First-principles data

gaseous GaMe(OSiMe3) (name: methyl(trimethylsiloxo)gallium) was studied in ωB97M-V//ωB97X-D3(BJ), where its Ga 4s share of the orbital emptied by vertical ionization equals 30 %, its Ga 4p share of the orbital emptied by vertical ionization equals 27 %, its C 2p share of the orbital emptied by vertical ionization equals 17 %, its O 2p share of the orbital emptied by vertical ionization equals 11 %, its share of the orbital emptied by vertical ionization that lies outside the free atoms' occupied shells equals 7 % and its root-mean-square radius of the orbital emptied by vertical ionization equals 1.9 Å.
gaseous GaCl(AsH3) (name: (arsine)chlorogallium) was studied in ωB97M-V//ωB97X-D3(BJ), where its Ga 4s share of the orbital emptied by vertical ionization equals 39 %, its Cl 3p share of the orbital emptied by vertical ionization equals 26 %, its As 4p share of the orbital emptied by vertical ionization equals 14 %, its Ga 4p share of the orbital emptied by vertical ionization equals 10 %, its As 4s share of the orbital emptied by vertical ionization equals 4 % and its H 1s share of the orbital emptied by vertical ionization equals 4 %.